Calculated properties

At the DFT-r2SCAN level, an O atom (bonded to 1 In, 1 Ga and 1 Zn; to 1 In, 1 Ga and 2 Zn without the defect; 2.74 Å from the defect) at an O vacancy holding one H (charge +1; as H on metal; the missing O was bonded to 2 In and 1 Ga; nearest metals In at 2.0 Å, In at 2.2 Å, Ga at 2.9 Å, Ga at 3.1 Å and Zn at 3.2 Å) in underdense amorphous InGaZnO4 of density 5.53 g/cm³ (remark: not checked against measurements; a learned potential made the glass; without the cell's charged background, about 0.2 eV higher per unit of positive charge; with the core hole its sign may differ) shows an initial-state O 1s core-level binding energy shift relative to the O average in the defect-free film of -0.20 eV and an initial-state contribution to the O 1s binding energy shift, referenced to the same atom with no defect present of -0.14 eV.